Pb4S3Se2Sr (Immm, #71) by r²SCAN => mass density 6.926 g/cm³, average nearest-neighbor distance 3.012 angstrom, cell length a 4.301 angstrom, length of lattice vector b 6.070 angstrom, unit-cell parameter c 21.50 angstrom, mean interatomic distance between selenium and its 6 nearest neighbouring atoms 3.067 angstrom
AlBeGaTe4 (I-4, #82), -0.8% equibiaxial strain in (001) by HISS+SOC (remark: without LO-TO splitting) => highest phonon wavenumber at q = 0 (without LO–TO splitting) 469 cm-1
MgPb5Te7Zn (R3m, #160) by PBEsol => electron effective mass m* 0.56 m_e
CuGeTi2 (P4/mmm, #123), (001) biaxial strain, ε∥ = +1%, ε⊥ = 0 by optPBE-vdW => mean density of states in a window of roughly ±0.2 eV centred on EF 1.035 states/eV per atom, average electron speed at the Fermi level 2.436 10⁵ m/s, E_strained − E_unstrained 2.217 meV per atom, avg. in-plane stress (+ = tension) 2.433 GPa